Computed values

At the rev-vdW-DF2 level, trigonal ordered ZrSe$_{1.6}$Te$_{0.4}$ [P3m1] (-3% isotropic strain within the (0001) plane) shows a density of states within about 0.4 eV of the Fermi level of 0.262 states/eV per atom, an energy relative to the unstrained cell of 16.49 meV/atom and a mean in-plane stress, positive in tension of -3.683 GPa. According to rev-vdW-DF2, Hf2NbTe6 [P-31m] (P-31m order with 33% unlike pairs) has a density of states within about 0.4 eV of the Fermi level of 0.471 states/eV per atom and an energy relative to the P-31m order with 67% unlike pairs of -3.312 meV/atom. At the DFT (LDA) level, GePbC2 [P3m1] shows a density of states within about 0.4 eV of the Fermi level of 0.114 states/eV per atom. According to rev-vdW-DF2, Hf₂Ta₂SSe₇ [P3m1] has a density of states within about 0.4 eV of the Fermi level of 0.373 states/eV per atom.